transition-state theory with Eckart tunneling on CCSD(T)//ωB97X-D3(BJ) run on protonolysis reaction TiCl4(g) + HBr(g) → TiBrCl3(g) + HCl(g) (remark: the same calculation in ωB97M-V missed its lab check on rates; its basis overbinds saddles with such heavy atoms, so the barrier is probably too low) finished: common logarithm of the high-pressure limiting rate coefficient in cm³ molecule⁻¹ s⁻¹ at 100 °C = -20.9, common logarithm of the high-pressure limiting rate coefficient in cm³ molecule⁻¹ s⁻¹ at 200 °C = -19.1, common logarithm of the high-pressure limiting rate coefficient in cm³ molecule⁻¹ s⁻¹ at 300 °C = -17.9, common logarithm of the high-pressure limiting rate coefficient in cm³ molecule⁻¹ s⁻¹ at 400 °C = -17.0
transition-state theory with Eckart tunneling on ωB97M-V//ωB97X-D3(BJ) run on gas-phase oxidative addition MoHCp(CO)2 + CH3OH → MoH2(CH3O)Cp(CO)2 (remark: this method missed its lab check on rates; may be far slower at low pressure) finished: common logarithm of the high-pressure limiting rate coefficient in cm³ molecule⁻¹ s⁻¹ at 100 °C = -17.4, common logarithm of the high-pressure limiting rate coefficient in cm³ molecule⁻¹ s⁻¹ at 200 °C = -16.8, common logarithm of the high-pressure limiting rate coefficient in cm³ molecule⁻¹ s⁻¹ at 300 °C = -16.4, common logarithm of the high-pressure limiting rate coefficient in cm³ molecule⁻¹ s⁻¹ at 400 °C = -16.1
transition-state theory with Eckart tunneling on PW6B95-D3(BJ)//ωB97X-D3(BJ) run on gas-phase protolysis Sc(Me-amd)Cp2 + HCl → Sc(Me-amd)CpCl + CpH, Me-amd: N,N'-dimethylacetamidinate (remark: the same calculation in ωB97M-V missed its lab check on rates; a lower saddle may exist) finished: common logarithm of the high-pressure limiting rate coefficient in cm³ molecule⁻¹ s⁻¹ at 100 °C = -18.5, common logarithm of the high-pressure limiting rate coefficient in cm³ molecule⁻¹ s⁻¹ at 200 °C = -17.6, common logarithm of the high-pressure limiting rate coefficient in cm³ molecule⁻¹ s⁻¹ at 300 °C = -16.9, common logarithm of the high-pressure limiting rate coefficient in cm³ molecule⁻¹ s⁻¹ at 400 °C = -16.4
transition-state theory with Eckart tunneling on PW6B95-D3(BJ)//ωB97X-D3(BJ) run on RuCl4 + (CH3)3CNH2 → Ru((CH3)3CNH)Cl3 + HCl (protonolysis, gas phase) (remark: the same calculation in ωB97M-V missed its lab check on rates; a ground state's spin is unsure) finished: common logarithm of the high-pressure limiting rate coefficient in cm³ molecule⁻¹ s⁻¹ at 100 °C = -19.2, common logarithm of the high-pressure limiting rate coefficient in cm³ molecule⁻¹ s⁻¹ at 200 °C = -18.3, common logarithm of the high-pressure limiting rate coefficient in cm³ molecule⁻¹ s⁻¹ at 300 °C = -17.7, common logarithm of the high-pressure limiting rate coefficient in cm³ molecule⁻¹ s⁻¹ at 400 °C = -17.2
transition-state theory with Eckart tunneling on PBE0-D3(BJ)//ωB97X-D3(BJ) run on the gas-phase oxidative addition Mo(EtCp)2 + NH3 → MoH(EtCp)2(NH2) (remark: the same calculation in ωB97M-V missed its lab check on rates; needs a change of spin, so may be far slower; another path, which needs no crossing of spins, may set the rate; may be far slower at low pressure) finished: log₁₀ k_∞ at 100 °C (singlet PES, k_∞ in cm³ molec⁻¹ s⁻¹) = -24.1, log₁₀ k_∞ at 200 °C (singlet PES, k_∞ in cm³ molec⁻¹ s⁻¹) = -22.2, log₁₀ k_∞ at 300 °C (singlet PES, k_∞ in cm³ molec⁻¹ s⁻¹) = -20.9, log₁₀ k_∞ at 400 °C (singlet PES, k_∞ in cm³ molec⁻¹ s⁻¹) = -19.9
transition-state theory with Eckart tunneling on PW6B95-D3(BJ)//ωB97X-D3(BJ) run on the gas-phase protolysis MoI4 + N2H4 → Mo(NH2NH)I3 + HI (remark: the same calculation in ωB97M-V missed its lab check on rates) finished: common logarithm of the high-pressure limiting rate coefficient in cm³ molecule⁻¹ s⁻¹ at 100 °C = -14.1, common logarithm of the high-pressure limiting rate coefficient in cm³ molecule⁻¹ s⁻¹ at 200 °C = -14.1, common logarithm of the high-pressure limiting rate coefficient in cm³ molecule⁻¹ s⁻¹ at 300 °C = -14.0, common logarithm of the high-pressure limiting rate coefficient in cm³ molecule⁻¹ s⁻¹ at 400 °C = -13.9
transition-state theory with Eckart tunneling on ωB97M-V//ωB97X-D3(BJ) run on the gas-phase abstraction MoH2(EtCp)2 + OH → MoH2(cyclo[C(CHCH3)CHCHCHCH])(EtCp) + H2O (remark: not checked against measurements; overstated, as the saddle lies below the reactants) finished: common logarithm of the high-pressure limiting rate coefficient in cm³ molecule⁻¹ s⁻¹ at 100 °C = -9.3, common logarithm of the high-pressure limiting rate coefficient in cm³ molecule⁻¹ s⁻¹ at 200 °C = -9.6, common logarithm of the high-pressure limiting rate coefficient in cm³ molecule⁻¹ s⁻¹ at 300 °C = -10.1, common logarithm of the high-pressure limiting rate coefficient in cm³ molecule⁻¹ s⁻¹ at 400 °C = -10.4
transition-state theory with Eckart tunneling on PBE0-D3(BJ)//ωB97X-D3(BJ) run on homogeneous gas reaction in which Ga(CH3)3 and SiCl(CH3)3 swap ligands to yield Ga(CH3)2Cl and Si(CH3)4 (remark: not checked against measurements) finished: common logarithm of the high-pressure limiting rate coefficient in cm³ molecule⁻¹ s⁻¹ at 100 °C = -33.2, common logarithm of the high-pressure limiting rate coefficient in cm³ molecule⁻¹ s⁻¹ at 200 °C = -29.4, common logarithm of the high-pressure limiting rate coefficient in cm³ molecule⁻¹ s⁻¹ at 300 °C = -26.9, common logarithm of the high-pressure limiting rate coefficient in cm³ molecule⁻¹ s⁻¹ at 400 °C = -25.1